compound; space group; case; theory; surface energy [J/m²]
BaGa(BO3)F2; P63/m; (0001) surface; DFT (r2SCAN); 0.6
CdSnGeAsP; P1; (013) facet; DFT (r2SCAN); 0.7
TiTa5C6; C2/m; (131) facet; DFT (r2SCAN); 1.8
Sc2SiO5; P-1; (011) surface; DFT (r2SCAN); 1.3